Calculations on Si-site Be (BeSi) in 4H-SiC (4H polytype, hexagonal (h) Si site, charge -2) with hybrid DFT (HSE06) yield a shortest Be–C distance around Be (×3) of 1.89 Å, a spring constant along the Be–C axis for each of the 3 nearest C atoms of 3.1 eV/Å², a Be–C distance (4th nearest C atom) of 1.91 Å and a Be–C stretching force constant for the 4th nearest C atom of 2.6 eV/Å².